Simulation summary

| crystal | symmetry | system | theory | calculated Eg [eV] | expt. |
|---|---|---|---|---|---|
| Mg2GeO4 | #227 | - | HSE06@PBE | 5.14 | Mg2GeO4 (spinel, Fd-3m): optical gap 5.1 eV (film, spectroscopic ellipsometry) |
| Cu2Ga | #164 | - | GGA-PBEsol | 0.00 | - |
| Hf2PdSb3 | P-4m2 | - | HSE06 | 0.00 | - |
| Li8Po3Te | #221 | - | HSE06 | 2.76 | - |
| CsNaLiTaS4 | #82 | 3 GPa | SCAN0 | 4.51 | - |
| LuScTa2O8 | #3 | - | GGA-PBEsol | 4.06 | - |
| La2AgZn3 | Cm | - | HSE06 | 0.00 | - |
| NaYSe2 | #164 | - | HSE06 | 2.74 | - |
| Cs2TlPO4 | Imm2 | - | HSE06 | 4.96 | - |
| In2AlP2As | #119 | (001) in-plane biaxial strain of +1.6% | GGA-PBEsol | 0.83 | - |
| InNiO2 | C2/m | - | vdW-DF-cx | 0.00 | - |
| CuAu4Sn | #12 | - | GGA-PBEsol | 0.00 | - |
| Mg2V2O7 | #12 | - | EV93 | 2.65 | - |
| ordered Na0.5Li0.5AgSrS2 | #8 | - | HSE06 | 2.59 | - |
| NiTaP2 | #194 | - | optB88-vdW | 0.00 | - |
| Ca2AgGa | P4/mmm | - | HSEsol | 0.00 | - |